{"compound": "In3PAs2", "space_group": "P-3m1, trigonal", "system": "(10-10) surface plane, 10.2 Å thick film", "method": "GGA-PBEsol", "remark": "doubtful", "electronic DOS in a window of about ±0.2 eV centered on the Fermi energy [states/eV per atom]": 0.505}
{"compound": "Cr4Al", "space_group": "I4/m", "system": "(110) surface, 18.1 Å film", "method": "r²SCAN", "electronic DOS in a window of about ±0.2 eV centered on the Fermi energy [states/eV per atom]": 0.588}
{"compound": "In2Al", "space_group": "Fddd, orthorhombic", "system": "(010) surface plane, 9.7 Å thick film", "method": "HSE", "remark": "doubtful", "electronic DOS in a window of about ±0.2 eV centered on the Fermi energy [states/eV per atom]": 0.346}
{"compound": "Ti2Ni3Cu", "space_group": "P-3m1, trigonal", "method": "r2SCAN+rVV10", "electronic DOS in a window of about ±0.2 eV centered on the Fermi energy [states/eV per atom]": 0.846}
{"compound": "hcp Sn", "space_group": "P63/mmc", "system": "(0001) surface, 10.7 Å film", "method": "HSE12", "electronic DOS in a window of about ±0.2 eV centered on the Fermi energy [states/eV per atom]": 0.453}
{"compound": "Zr2PtSi2", "space_group": "Immm, orthorhombic", "method": "r²SCAN", "electronic DOS in a window of about ±0.2 eV centered on the Fermi energy [states/eV per atom]": 0.509}
{"compound": "CaAuZn3", "space_group": "Cmcm", "method": "HSE", "electronic DOS in a window of about ±0.2 eV centered on the Fermi energy [states/eV per atom]": 0.359}
{"compound": "CaBe2Ge2-type SrPd2Sb2", "system": "(100) surface plane, 13.9 Å thick film", "method": "DFT-LDA", "electronic DOS in a window of about ±0.2 eV centered on the Fermi energy [states/eV per atom]": 0.482}
{"compound": "CuGe2P3", "space_group": "Imm2, orthorhombic", "method": "DFT-LDA", "electronic DOS in a window of about ±0.2 eV centered on the Fermi energy [states/eV per atom]": 0.084}
{"compound": "LaPdAg2In4", "space_group": "R-3m", "method": "AM05", "electronic DOS in a window of about ±0.2 eV centered on the Fermi energy [states/eV per atom]": 0.433}
{"compound": "MoAs2", "space_group": "C2/m, monoclinic", "system": "(110) surface plane, 12.1 Å thick film", "method": "TASK", "electronic DOS in a window of about ±0.2 eV centered on the Fermi energy [states/eV per atom]": 0.514}
{"compound": "NbRu3", "space_group": "I4/mmm", "system": "(100) surface, 5.8 Å film", "method": "r²SCAN", "electronic DOS in a window of about ±0.2 eV centered on the Fermi energy [states/eV per atom]": 1.295}
{"compound": "Mn2Co3Al", "space_group": "Cmmm", "system": "(100) surface, 7.9 Å film", "method": "HISS", "electronic DOS in a window of about ±0.2 eV centered on the Fermi energy [states/eV per atom]": 0.207, "spin polarisation of the electronic states near the Fermi level [%]": 24.11, "maximum atom-resolved spin moment [Bohr magnetons]": 4.004}
{"compound": "CaAgGa4", "space_group": "C2/m", "system": "(110) surface, 15.3 Å film", "method": "r²SCAN", "electronic DOS in a window of about ±0.2 eV centered on the Fermi energy [states/eV per atom]": 0.350}
{"compound": "LaCoAl", "space_group": "C2/m, monoclinic", "system": "(010) surface plane, 6.6 Å thick film", "method": "WC", "electronic DOS in a window of about ±0.2 eV centered on the Fermi energy [states/eV per atom]": 0.829}
{"compound": "WMoGe2Si2", "space_group": "Amm2", "method": "N12", "electronic DOS in a window of about ±0.2 eV centered on the Fermi energy [states/eV per atom]": 0.139}
{"compound": "TaTe2", "space_group": "R3m, rhombohedral", "system": "sheet, 1L nanosheet", "method": "rVV10", "electronic DOS in a window of about ±0.2 eV centered on the Fermi energy [states/eV per atom]": 0.995}
{"compound": "Mg5La6Ag", "space_group": "Cmmm, orthorhombic", "system": "(010) surface plane, 16.5 Å thick film", "method": "r²SCAN", "electronic DOS in a window of about ±0.2 eV centered on the Fermi energy [states/eV per atom]": 1.195}
{"compound": "Sc3Ir2In3", "space_group": "P-62m, hexagonal", "system": "(10-10) surface plane, 19.2 Å thick film", "method": "r²SCAN", "remark": "doubtful", "electronic DOS in a window of about ±0.2 eV centered on the Fermi energy [states/eV per atom]": 0.557}
{"compound": "Ti3MoCo2", "space_group": "P4/mmm", "system": "(101) surface, 5.7 Å film", "method": "HISS", "electronic DOS in a window of about ±0.2 eV centered on the Fermi energy [states/eV per atom]": 0.493}
{"compound": "NiCo2Se4", "space_group": "C2/m", "method": "r²SCAN", "electronic DOS in a window of about ±0.2 eV centered on the Fermi energy [states/eV per atom]": 0.534}
{"compound": "Ti3Pd2", "space_group": "P4/mmm", "method": "HSEsol", "electronic DOS in a window of about ±0.2 eV centered on the Fermi energy [states/eV per atom]": 0.678, "spin polarisation of the electronic states near the Fermi level [%]": 0.11, "maximum atom-resolved spin moment [Bohr magnetons]": 0.921}
{"compound": "La2Pd2Ge", "space_group": "P4/mbm", "system": "(100) surface, 11.3 Å film", "method": "vdW-DF3-opt1", "remark": "doubtful", "electronic DOS in a window of about ±0.2 eV centered on the Fermi energy [states/eV per atom]": 0.566}
{"compound": "MgScNiCu", "space_group": "F-43m", "system": "(110) surface, 4.4 Å film", "method": "HSEsol", "electronic DOS in a window of about ±0.2 eV centered on the Fermi energy [states/eV per atom]": 0.632}